A Fe dopant on a Zr site (Fe_Zr) in baddeleyite (zirconium oxide) (spin-polarized, total moment 5 μB at charge state +1 and 4 μB at charge state 0) was studied in r²SCAN (remark: the spin is unsure; such values missed their lab check), where its effective vibrational energy ħΩ of the charge +1 state along the +1/0 configuration coordinate equals 27 meV, its Franck–Condon shift d_FC in charge state 0, from the geometry of charge state +1 equals 1.00 eV, its Huang–Rhys factor in charge state 0, starting from the geometry of charge state +1 equals 24, its effective vibrational energy ħΩ of the charge 0 state along the +1/0 configuration coordinate equals 35 meV and its spectral width of the emission at T = 0 K (e⁻ capture, initial q = +1) equals 0.54 eV.

Within r2SCAN ΔSCF on r2SCAN+rVV10 geometries, an O atom (bonded to C and Ti; accepting an H bond from O; one of 4 alike) of intact adsorbed Ti(OEt)4 on hydroxylated α-Al2O3(0001), with 15.3 bridging OH per nm² (coverage 0.73 per nm²) (remark: not checked against measurements) is found to have a core-level O 1s binding-energy shift (relative to O bonded to C and Ti in gaseous Ti(OEt)4) of -0.68 eV, an initial-state part of the O 1s shift (relative to O bonded to C and Ti in gaseous Ti(OEt)4) of 0.19 eV and a final-state (screening) part of the O 1s shift (relative to O bonded to C and Ti in gaseous Ti(OEt)4) of -0.87 eV.